Crystal	Space group	Functional	Result
Ba1 O7 Te2 Zn1	Ama2	r2SCAN	nearest-neighbour bond length d(Te–O) 1.86 Å; nearest-neighbour bond length d(Zn–O) 2.01 Å; nearest-neighbour bond length d(Ba–O) 2.80 Å
As2 Ba1 Mg1 Sr1	Cmc21	r²SCAN+rVV10	nearest-neighbour bond length d(Mg–As) 2.67 Å; nearest-neighbour bond length d(Sr–As) 3.06 Å; nearest-neighbour bond length d(Ba–As) 3.26 Å